Computed values

At the DFT (r2SCAN) level, Sc<sub>3</sub>Hg<sub>4</sub>Cd in R-3m, no. 166 shows a Sc 3d contribution to N(E<sub>F</sub>) in states per eV per Sc atom of 0.97, a Hg 5d contribution to N(E<sub>F</sub>) in states per eV per Hg atom of 0.027 and a Cd 4d contribution to N(E<sub>F</sub>) in states per eV per Cd atom of 0.007.
At the DFT (r2SCAN) level, Y10Al3Bi3 in P-62m shows an Y 4d contribution to N(E<sub>F</sub>) in states per eV per Y atom of 0.76, an Al 3p contribution to N(E<sub>F</sub>) in states per eV per Al atom of 0.23, a Bi 6s contribution to N(E<sub>F</sub>) in states per eV per Bi atom of 0.007 and a Bi 6p contribution to N(E<sub>F</sub>) in states per eV per Bi atom of 0.059.
According to DFT (r2SCAN), LaPtCu in P6<sub>3</sub>/mmc, no. 194 has a La 5d contribution to N(E<sub>F</sub>) in states per eV per La atom of 0.92, a La 4f contribution to N(E<sub>F</sub>) in states per eV per La atom of 0.082, a Pt 5d contribution to N(E<sub>F</sub>) in states per eV per Pt atom of 0.19 and a Cu 3d contribution to N(E<sub>F</sub>) in states per eV per Cu atom of 0.086.
At the DFT (r2SCAN) level, SrPtSn<sub>2</sub> in Cmcm, no. 63 shows a Sr 4d contribution to N(E<sub>F</sub>) in states per eV per Sr atom of 0.36, a Pt 5d contribution to N(E<sub>F</sub>) in states per eV per Pt atom of 0.25, a Sn 5s contribution to N(E<sub>F</sub>) in states per eV per Sn atom of 0.049 and a Sn 5p contribution to N(E<sub>F</sub>) in states per eV per Sn atom of 0.38.
According to r2SCAN+U, Sr<sub>2</sub>MnO<sub>3</sub>Cl in P4/nmm, no. 129 has a Sr 4d contribution to N(E<sub>F</sub>) in states per eV per Sr atom of 0.007, a Mn 3d contribution to N(E<sub>F</sub>) in states per eV per Mn atom of 0.32, an O 2p contribution to N(E<sub>F</sub>) in states per eV per O atom of 0.16 and a Cl 3p contribution to N(E<sub>F</sub>) in states per eV per Cl atom of 0.008.
According to r2SCAN+rVV10, ThGeTe in I4/mmm, no. 139 has a Th 6d contribution to N(E<sub>F</sub>) in states per eV per Th atom of 0.11, a Th 5f contribution to N(E<sub>F</sub>) in states per eV per Th atom of 0.12, a Ge 4s contribution to N(E<sub>F</sub>) in states per eV per Ge atom of 0.023, a Ge 4p contribution to N(E<sub>F</sub>) in states per eV per Ge atom of 0.22, a Te 5s contribution to N(E<sub>F</sub>) in states per eV per Te atom of 0.002 and a Te 5p contribution to N(E<sub>F</sub>) in states per eV per Te atom of 0.091.
At the DFT (r2SCAN) level, K6TiF12 in R-3 shows a Ti 3d contribution to N(E<sub>F</sub>) in states per eV per Ti atom of 0.00 and a F 2p contribution to N(E<sub>F</sub>) in states per eV per F atom of 1.00.
According to DFT (r2SCAN), Ca<sub>2</sub>Pd<sub>4</sub>GeP<sub>3</sub> in P-4m2, no. 115 has a Ca 3d contribution to N(E<sub>F</sub>) in states per eV per Ca atom of 0.29, a Pd 4d contribution to N(E<sub>F</sub>) in states per eV per Pd atom of 0.40, a Ge 4s contribution to N(E<sub>F</sub>) in states per eV per Ge atom of 0.14, a Ge 4p contribution to N(E<sub>F</sub>) in states per eV per Ge atom of 0.34 and a P 3p contribution to N(E<sub>F</sub>) in states per eV per P atom of 0.58.
According to DFT (r2SCAN), Y<sub>3</sub>Ir<sub>2</sub>Ag in P4/mmm, no. 123 has an Y 4d contribution to N(E<sub>F</sub>) in states per eV per Y atom of 0.47, an Ir 5d contribution to N(E<sub>F</sub>) in states per eV per Ir atom of 0.43 and an Ag 4d contribution to N(E<sub>F</sub>) in states per eV per Ag atom of 0.051.
At the DFT (r2SCAN) level, Pt5Cu in Cmmm shows a Pt 5d contribution to N(E<sub>F</sub>) in states per eV per Pt atom of 0.93 and a Cu 3d contribution to N(E<sub>F</sub>) in states per eV per Cu atom of 0.30.
According to r2SCAN+rVV10, Y<sub>5</sub>Br<sub>8</sub> in C2/m, no. 12 has an Y 4d contribution to N(E<sub>F</sub>) in states per eV per Y atom of 0.61 and a Br 4p contribution to N(E<sub>F</sub>) in states per eV per Br atom of 0.024.
At the DFT (r2SCAN) level, Sc<sub>2</sub>C in P6<sub>3</sub>/mmc, no. 194 shows a Sc 3d contribution to N(E<sub>F</sub>) in states per eV per Sc atom of 0.56 and a C 2p contribution to N(E<sub>F</sub>) in states per eV per C atom of 0.037.
According to DFT (r2SCAN), LaSc<sub>3</sub>Al<sub>4</sub> in Pmma, no. 51 has a La 5d contribution to N(E<sub>F</sub>) in states per eV per La atom of 0.89, a La 4f contribution to N(E<sub>F</sub>) in states per eV per La atom of 0.086, a Sc 3d contribution to N(E<sub>F</sub>) in states per eV per Sc atom of 0.80 and an Al 3p contribution to N(E<sub>F</sub>) in states per eV per Al atom of 0.19.
According to DFT (r2SCAN), Sc<sub>2</sub>FeCo<sub>2</sub> in Immm, no. 71 has a Sc 3d contribution to N(E<sub>F</sub>) in states per eV per Sc atom of 0.61, a Fe 3d contribution to N(E<sub>F</sub>) in states per eV per Fe atom of 0.45 and a Co 3d contribution to N(E<sub>F</sub>) in states per eV per Co atom of 0.50.
At the DFT (r2SCAN) level, NaCd<sub>4</sub>As<sub>3</sub> in R-3m, no. 166 shows a Cd 4d contribution to N(E<sub>F</sub>) in states per eV per Cd atom of 0.00, an As 4s contribution to N(E<sub>F</sub>) in states per eV per As atom of 0.00 and an As 4p contribution to N(E<sub>F</sub>) in states per eV per As atom of 0.011.
According to DFT (r2SCAN), W<sub>3</sub>Ru<sub>3</sub>Pt<sub>2</sub> in Pmmm, no. 47 has a W 5d contribution to N(E<sub>F</sub>) in states per eV per W atom of 0.61, a Ru 4d contribution to N(E<sub>F</sub>) in states per eV per Ru atom of 0.68 and a Pt 5d contribution to N(E<sub>F</sub>) in states per eV per Pt atom of 0.26.